tetragonal Sc3BC3(110) surface in P4/mmm, no. 123 (thickness t = 4.7 Å) was studied in DFT-r2SCAN, where its specific surface energy equals 1.25 J/m2.
The (110) surface of Pb5S3Se2 in I4/mmm (9.0 Å film) was studied in MACE-MPA-0 (machine-learned potential), where its specific surface energy equals 0.23 J/m2.
Within PET-OMAD-S (machine-learned potential), monoclinic Ga4Al2AsSb5(100) surface in C2, no. 5 (thickness t = 6.4 Å) is found to have a specific surface energy of 0.57 J/m2.
Within r2SCAN+D3(BJ)-ATM, trigonal Y3ScC2Se2(11-20) surface in P3m1, no. 156 (thickness t = 3.7 Å) (remark: doubtful: it includes the strain energy of another functional's geometry) is found to have a specific surface energy of 1.16 J/m2.